Computed values

According to r²SCAN+rVV10, a surface Al atom (bonded to 6 Al, and to Cl and W of the adsorbate; 0.3 Å above the adsorbate-free surface's top heavy atom) beside the adsorbed product of the step WCl5 → WCl4* + Cl* on bare (111)-oriented aluminum surface (coverage 0.91 per nm²) (remark: the product may have lower forms) has a smallest bonded Al–Al distance of 2.80 Å, a longest Al–Al bond of 2.88 Å, a r(Al_surf–Cl_ads) of 2.32 Å and a r(Al_surf–W_ads) of 2.94 Å.